| Compound | Symmetry | Case | Method | Remark | Result | experiment |
|---|---|---|---|---|---|---|
| Ag-Cu-Sn compound Ag$_{11}$CuSn$_{4}$ | No. 42 | - | PET-OMAD-S (machine-learned potential) | - | B$_{0}$ 93 GPa | - |
| PZT 50/50 (Pb$_{2}$ZrTiO$_{6}$) | No. 25 | - | DFT-PBE | without LO-TO splitting | highest optical phonon frequency at Γ 718 1/cm | - |
| Re-Al compound ReAl$_{6}$ | No. 63 | +2.4% [100] uniaxial strain | PET-OMAD-S (machine-learned potential) | - | V/N 16.3 Å^3/atom | - |
| Ti$_{3}$IrSi$_{4}$ (titanium iridium silicide) | No. 6 | (001)-plane biaxial strain: +0.5% | DFT-PBE | - | V/N 14.7 Å^3/atom | - |
| ThCr2Si2-type LaPd$_{2}$As$_{2}$ | - | same cell size and shape as CaPd$_{2}$As$_{2}$ | DFT-PBE | - | near-Fermi-level density of states (DOS, window half-width ≈ 0.2 eV) 0.329 states/eV per atom | - |
| HfTa$_{3}$Si$_{4}$ (hafnium tantalum silicide) | No. 25 | - | DFT (LDA) | - | near-Fermi-level density of states (DOS, window half-width ≈ 0.2 eV) 0.410 states/eV per atom | - |
| TiO2-II | Pbcn | -3% uniaxial strain along [010], other dimensions held | Buckingham (force field) | - | elastic strain energy 10.61 meV per atom; uniaxial stress (+ tensile, − compressive) -11.67 GPa | - |
| Sc$_{2}$BN$_{3}$ | No. 186 | - | DFT-PBEsol | - | V/N 11.6 Å^3/atom | - |
| cubic cadmium selenide | No. 216 | - | GW (G0W0 from PBE) | - | calculated direct band gap 1.115 eV | band gap 1.7 eV (zincblende, 300 K) |
| YZrNO$_{2}$ | No. 51 | - | DFT-r2SCAN | - | formation energy from the elements -2.76 eV atom⁻¹ | - |
| BiIn$_{3}$O$_{6}$ (bismuth indium oxide) | No. 146 | - | DFT-PBE | - | electron effective mass 0.88 m0 | - |
| Au-Ag-Cd compound AuAg$_{2}$Cd | No. 225 | - | DFT-PBEsol | without LO-TO splitting | highest optical phonon frequency at Γ 150 1/cm | - |